r2SCAN with HSE06 band edges gives crystalline Ta on amorphous HfSiO4 with 4.5 O/nm² between them (remark: a learned potential made the glass; doubtful) a hole barrier of 4.561 eV.